Simulation summary

When YScSe2O6F2 in Pm is calculated with r2SCAN, the static dielectric constant is 10.

We ran PBEsol on InBa₂KBr₆ in R3 and found that its static dielectric constant is 8.

We ran PBEsol on K2TeBr4I2 in C2/m and found that its static dielectric constant is 9.

We ran PBEsol on Ta₂ZnO₆ in Imm2 and found that its static dielectric constant is 74. Measurements on Ta2ZnO6 (Pbcn) find a static permittivity of 37.6 (ceramic, microwave frequency).

When Ac₃Li₂NaSb₃H₃ in R3 is calculated with r2SCAN, the static dielectric constant is 23.

We ran r2SCAN on KSrIrH6 in F-43m and found that its static dielectric constant is 8.

When γ-TeO₂ (-2.4% uniaxial strain along [100]) is calculated with PBEsol, the static dielectric constant is 19. In the lab, unstrained TeO2 (P41212) shows a static permittivity of 23.44 (single crystal).

When ordered In₀.₄Sc₀.₆N in R3m is calculated with PBEsol, the static dielectric constant is 13.

When Hf₂Lu₂O₅Se₂ in I4/mmm is calculated with PBEsol, the static dielectric constant is 17.

We ran PBEsol on Au₂AgRbSe₂ in C2/m (on the lattice of CsAgAu2Se2) and found that its static dielectric constant is 11.

We ran PBEsol on CuRb₅SbAs in R3m (remark: doubtful) and found that its static dielectric constant is 16.

When TiAg₂K₂Se₄ in C222 is calculated with r2SCAN, the static dielectric constant is 11.